According to r²SCAN+U, F₅K₂RbV in Immm, orthorhombic has an enthalpy of formation of -3.01 eV per atom.
At the r²SCAN+U level, Co₂O₁₂S₃ in R3̄c, rhombohedral shows an enthalpy of formation of -1.37 eV per atom.
At the r²SCAN+U+rVV10 level, Ag₂Br₆Cs₂Mn in R3̄m, rhombohedral shows an enthalpy of formation of -1.21 eV per atom.
According to r²SCAN, Pt2Au3 in R-3m has an enthalpy of formation of 0.02 eV per atom.
At the r²SCAN+rVV10 level, CaLaTeSe in R3m shows an enthalpy of formation of -2.04 eV per atom.
At the r²SCAN level, Ag₂La₃Mg₉ in Immm, orthorhombic shows an enthalpy of formation of -0.10 eV per atom.
At the r²SCAN level, CsMgZnF6 in Imma shows an enthalpy of formation of -2.85 eV per atom.
At the r²SCAN level, Li₂O₇Ta₂Yb in I4/mmm, tetragonal shows an enthalpy of formation of -3.00 eV per atom.
At the r²SCAN level, MgRhScSn in F4̄3m, cubic shows an enthalpy of formation of -0.62 eV per atom.
According to r²SCAN, Y2Co3Al14 in P63/mmc has an enthalpy of formation of -0.44 eV per atom.
According to r²SCAN, CrGa₂O₈Pu in Cmmm, orthorhombic has an enthalpy of formation of -2.21 eV per atom.
According to r²SCAN+rVV10, HoInSe₂ in R3̄m, rhombohedral has an enthalpy of formation of -1.50 eV per atom.